DFT results

Q: What does r²SCAN+rVV10 give for Ac₂Cs₂PaS₆ (C2/m, no. 12)?
A: The electrons per atom (filled shells, Cs 5p) is 6.0, the band centre from the valence band top (filled shells, Cs 5p) is -9.67 eV, the electrons per atom (filled shells, Ac 6d) is 1.7, the electrons per atom (filled shells, Ac 5f) is 0.4, the band centre from the valence band top (filled shells, Ac 5f) is -3.05 eV and the electrons per atom (filled shells, Pa 6d) is 2.3.